## Cu3MoTi3 (space group R3m, No. 160)
BEEF-vdW results
computed electronic band gap: 0.0 eV

## L12 Fe3Ge, two-up, one-down spin sequence
optB86b-vdW+SOC results
computed electronic band gap: 0.0 eV